Computed values

Crystal, Case, Functional, Remark, Result
unsupported 12-cation-layer ZrO₂ (112) slab cleaved from the tetragonal P42/nmc phase, "pristine surface, indexed using lattice parameters 3.6, 3.6 and 5.2 Å", one-shot HSE06 on r²SCAN+rVV10 orbitals and geometries, not checked against measurements; it may have no barrier to the lower form; only metastable, surface energy γ (mean of both faces) 1.53 J/m²; relative energy ΔE referenced to monoclinic P21/c bulk 392.0 meV per cation
free-standing (011) slab of antipolar orthorhombic (Pbca) Hf₀.₅Zr₀.₅O₂ with 8 cation layers, "indexed using lattice parameters 10.0, 5.2 and 5.1 Å, alternating planes of hafnium and zirconium, uptake of 6 H₂O per 73 Å² cell on each face", r²SCAN+rVV10, this method missed its lab check, "surface energy γ (mean of both faces, relative to the crystal and free H2O at 0 K) -0.10 J/m²; average adsorption energy E_ads per H₂O molecule, referenced to the clean slab (negative if favourable) -1.644 eV"